La2NiSb (Pnma), +2% uniaxial strain along [001]
functional: PET-OMat-S (machine-learned potential)
strain-induced change in total energy: 1.382 meV per atom
axial stress under uniaxial loading (tensile positive): 0.783 GPa